Calculated properties

rev-vdW-DF2 with HSE06 band edges predicts that interstitial Ag in zinc-blende cadmium telluride in F-43m (each chemical potential set to the energy per atom of the pure element) (remark: a lower state may be missing; not checked against measurements) has a defect formation energy with E_F halfway between the VBM and CBM of 0.72 eV and a lowest-formation-energy charge state at midgap of 1 e.

PBEsol ΔSCF on r²SCAN+rVV10 geometries predicts that an N atom (bonded to 2 C and Hf, and to Ir of the surface; one of 2 alike) of intact adsorbed Hf(NEtMe)4 on bare Ir(111) slab (0.63 nm⁻² coverage) (remark: its lab check passed, but had no case like this) has a N 1s core-level binding energy relative to E_F (calibrated against one experimental peak) of 398.11 eV.

transition-state theory with Eckart tunneling on CCSD(T)//ωB97X-D3(BJ) predicts that the gas-phase proton-transfer reaction MoCl3F2 + HF → MoCl2F3 + HCl (remark: the same calculation in ωB97M-V missed its lab check on rates; overstated, as the saddle lies below the reactants; its basis overbinds saddles with such heavy atoms, so the barrier is probably too low) has a log10 k_HPL at 100 °C (k in cm³/molecule/s) of -13.6, a log10 k_HPL at 200 °C (k in cm³/molecule/s) of -13.5, a log10 k_HPL at 300 °C (k in cm³/molecule/s) of -13.5 and a log10 k_HPL at 400 °C (k in cm³/molecule/s) of -13.4.

DD-PBE0 on HSE06 geometries gives interstitial H adjacent to Mg-site Na in B1 magnesium oxide (charge -1, spin 1/2, about C3v symmetry, nucleus: Mg with 6 O at 2.05 to 2.11 Å, 3.55 Å from the atom with the most spin, mean of 3 alike) (remark: this charge is never the stable one) a C_Q(²⁵Mg) of -2.66 MHz and a spin density integrated over the atom's Voronoi cell of 0.002 electrons.

HSE06 on r²SCAN+rVV10 geometries gives antipolar orthorhombic (Pbca) Hf0.5Zr0.5O2 with Si on 6.25% of the cation sites and uncompensated vacancies on 1.56% of the O sites (stress-free, one quasi-random Hf15Zr15Si2O63 cell) (remark: not checked against measurements) a ΔE_HOMO relative to the polar Pca2_1 phase, aligned at the anions of 1.14 eV and a CBM position referenced to the CBM of the polar Pca21 phase, using anion alignment of -0.21 eV.

r²SCAN predicts that C11b MoSi2 with Mn substituted on Si sites at the (114)[1-10] symmetric tilt grain boundary (Si substitutional site, 0.7 Å off the boundary plane, 1 solute/0.81 nm²) (remark: not checked against measurements) has a segregation energy from substitutional solution in the MoSi2 bulk (negative when the solute is bound) of -0.54 eV.

r²SCAN with a full core hole predicts that an O atom (neighbours Ga at 1.81 Å (which has 4 O), Zn at 1.93 Å (4 O), Zn at 1.93 Å (4 O)) in amorphous InGaZnO4 of low density (5.53 g/cm³) (defect-free, quenched sample 8, 1 eV broadening, energy scale calibrated to ZnO's measured peak) (remark: such values missed their lab check; a learned potential made the glass) has an O K-edge absorption threshold (taken at a cross-section of 0.25 Mb) of 532.24 eV, a centroid energy of the O K-edge absorption spectrum between 528 and 548 eV of 538.46 eV and a photon energy hν of the single maximum in the O K-edge photoabsorption cross-section of 537.3 eV.

PBEsol on HSE06 geometries predicts that Hf-site Ta adjacent to Hf-site Al in ordered Hf0.5Zr0.5O2 in Pc (polar orthorhombic phase, Hf and Zr in alternate (001) planes, charge +1, spin 1/2, about C1 symmetry, nucleus: Ta with 7 O at 1.92 to 2.28 Å, part of the defect, 4.18 Å from the atom with the most spin) has a spin density integrated over the atom's Voronoi cell of 0.000 electrons.

PBE0-D3(BJ)//ωB97X-D3(BJ) gives the gas-phase ligand exchange RhCl3 + Al(N(CH3)2)3 → Rh(N(CH3)2)Cl2 + Al(N(CH3)2)2Cl (remark: not checked against measurements; a ground state's spin is unsure; spin-contaminated) an enthalpy of the singlet transition state for step 2 of 2 relative to the separated reactants at 298 K of -155.7 kJ/mol.

RPBE//r²SCAN+rVV10 predicts that the reaction B-N-H* + BCl3 → B-N-BCl2* + HCl (next cycle's ligand exchange; following N-H* + BCl3 → N-BCl2* + HCl and then N-BCl2* + NH3 → N-BCl(NH2)* + HCl and then N-BCl(NH2)* + NH3 → N-B(NH2)2* + HCl; the grafted B is bonded to one NH of the surface) on (0001)-oriented beta-Si3N4 with surface concentrations of 6.0 NH2/nm2 and 6.0 NH/nm2 (cell area 1.50 nm²) (remark: not checked against measurements) has a binding energy of the reactant to the surface (negative if bound) of -0.70 eV, a ΔE from infinitely separated reactants to infinitely separated products of -0.37 eV, a reaction energy ΔE_r before product desorption, referenced to the separated reactants of -0.62 eV and an energy required to desorb the gaseous product of 0.25 eV.

harmonic transition-state theory on optB88-vdW//rev-vdW-DF2 gives the TaN(10-11) surface reaction CHOH* → HCO* + H* (ε phase, N-terminated slab) (remark: the same calculation in rev-vdW-DF2 missed its lab check on barriers) a log10(k_1/s⁻¹), forward step, T = 200 °C of 8.3, a log10(k_1/s⁻¹), forward step, T = 300 °C of 9.1, a log10(k_1/s⁻¹), forward step, T = 400 °C of 9.6 and a log10(k_rev/s⁻¹) at 300 °C, per site at unit coverages of -8.7.

r²SCAN predicts that a Ga atom (bonded to 5 O; 3.58 Å from the defect) at interstitial H (charge +1; as a hydroxyl; nearest metals Zn at 2.4 Å, Ga at 2.6 Å, In at 2.7 Å, Ga at 2.9 Å and Ga at 3.3 Å) in non-crystalline In–Ga–Zn oxide with [In]:[Ga]:[Zn] = 1:4:1 (remark: not checked against measurements; a learned potential made the glass; without the cell's charged background, about 0.2 eV higher per unit of positive charge; with the core hole its sign may differ) has an initial-state Ga 1s core-level binding energy shift relative to the Ga average in the defect-free film of -0.02 eV and a ΔE_B(Ga 1s, initial state) with respect to the same site in the defect-free cell of -0.04 eV.

RPBE//r²SCAN+rVV10 predicts that the etch step (*O)2SiF2 + Cl2(g) → (*O)SiClF2 + *OCl (Cl2 breaking the Si-O back bond; once the site has reacted with 1 HF) on α-quartz SiO2(10-10) at 7.6 vicinal silanol groups/nm² (cell area 1.31 nm²) (remark: not checked against measurements) has an adsorption energy ΔE_ads of the unreacted species (more negative = more strongly bound) of 0.14 eV, a reaction energy from separated reactants to product of 2.66 eV and a reaction energy at the most favourable site found (product relative to separated reactants) of 2.15 eV.

r²SCAN-D4//ωB97X-D3(BJ) predicts that the gas-phase dissociative ionization e⁻ + MnCp(CO)2(CNMe) → MnCp(CO)(CNMe)⁺ + CO + 2 e⁻ (CNMe: methyl isocyanide) (remark: a ground state's spin is unsure) has a minimum energy thermochemically required for the reaction at 0 K of 8.98 eV.

binary-encounter-Bethe (BEB) theory on G0W0 levels//ωB97X-D3(BJ) gives gaseous AlOF (name: fluorooxoaluminium) (remark: not checked against measurements) a Maxwellian EII rate coefficient at kT_e = 2 eV of 1.4e-16 m³/s, a Maxwellian EII rate coefficient at kT_e = 3 eV of 1.2e-15 m³/s, a Maxwellian EII rate coefficient at kT_e = 5 eV of 7.6e-15 m³/s and a Maxwellian EII rate coefficient at kT_e = 10 eV of 3.9e-14 m³/s.

r²SCAN + one-dimensional multiphonon theory with HSE06 coupling predicts that interstitial H adjacent to Si-site Ga in 4H-silicon carbide (k configuration on the Si sublattice, M(q = -1) = 1 μ_B, M(q = -2) = 0 μ_B) (remark: one charge is never the lowest (negative U); the pair isn't bound at some charges; from an extrapolated curve; other routes probably dominate; such values missed their lab check badly, and real capture can be far faster) has a direct multiphonon hole capture cross-section at room temperature, charge state -2 of 3.4e-16 cm².